[transition-state theory on optB88-vdW//r2SCAN+rVV10 (no better than guessing on published processes)] bare Ru(0001) vs. a-SiO₂ (4.1 OH/nm²), initial uptake of HfI4 after the inhibitor butanal (100 Pa; a layer with a one-molecule gap in each cell wherever it stays), precursor at 10 Pa (remark: r2SCAN+rVV10 missed its lab check on sticking probabilities; first steps on ideal surfaces, not a film's selectivity; one patch of a glass that a learned potential made; the reference surface relaxed to a lower form; the slab has a lower form; this approach missed its lab check on selectivity; uptake on Ru(0001) may be too high): log10 of the ratio of the uptake rate on Ru(0001) to that on SiO₂ at 150 °C = 0.0, log10 of the ratio of the uptake rate on Ru(0001) to that on SiO₂ at 250 °C = 0.0, log10 of the ratio of the uptake rate on Ru(0001) to that on SiO₂ at 350 °C = 0.0